## ordered Sr0.5Ca0.5AgAuSi2 in C222, no. 21
DFT-LDA results
volume: 19 Å^3/atom

## WPd2Ag in P4/mmm, no. 123
r2SCAN meta-GGA results
volume: 16 Å^3/atom

## ordered Si0.5Ge0.5 in P4322, no. 95, ε = +2.4% along [001], all other strain components zero
HSE06 hybrid DFT results
calculated electronic band gap: 1.0 eV
measured: Si0.5Ge0.5 (alloy, amorphous): optical gap 1.43 eV (film, hydrogenated a-Si,Ge:H, about 50 at.% Ge, magnetron sputtered, Tauc plot)

## BaMgTe2 in R-3m, no. 166
r2SCAN0 results
volume: 34 Å^3/atom

## PtZn2Al in Pmmn, no. 59
DFT (PBEsol) results
ρ(300 K): 12 μΩ cm

## Zr2WTa3 in R-3m, no. 166
DFT (PBEsol) results
min. optical phonon freq. at Γ (imag. as negative): 91.97 cm-1
phonon resistivity ρ_ph perpendicular to c at T = 300 K: 50.41 μΩ cm
phonon resistivity ρ_ph parallel to c at T = 300 K: 45.79 μΩ cm
electron-phonon coupling parameter: 0.764
mean free path of electrons at 300 K: 1.976 nm

## In2B3N5 in I-4m2, no. 119, external pressure of 2 GPa
PET-OMat-S (machine-learned potential) results
min. optical phonon freq. at Γ (imag. as negative): 38.69 cm-1

## Ba2SrIn3Sn3H3 in R3, no. 146
DFT (PBEsol) results
volume: 25 Å^3/atom